First-principles data

Crystal  Symmetry  Functional  Remark  Magnetic moment [μ_B/atom]
cubic barium zirconate  -  HSEsol  -  0.00
DyMnO3  P63cm  r2SCAN+U  4f moments left out; the magnetic order is undecided  0.27
Na4Ca4Mn8Sn3Sb5  P4mm  r²SCAN  -  0.00
MnCu3  P4/mmm  r²SCAN  -  0.00